First-principles data

formula	symmetry	case	method	resistivity from phonons at 300 K (in the basal plane) [μΩ cm]	resistivity from phonons at 300 K (along c) [μΩ cm]	electron-phonon coupling constant λ	electrons' mean free path at 300 K [nm]
Sc3S2	R-3m	-	r²SCAN	106.2	66.52	0.407	2.772
NbGeAs	P4/nmm	-	PBEsol	53.81	57.80	0.284	6.349
TiPtAl2	P4/mmm	on the lattice of TiNiAl2	PBEsol	17.71	16.22	0.228	16.11
Ru2PtNi	P4mm	-	r²SCAN	12.59	18.13	0.565	4.367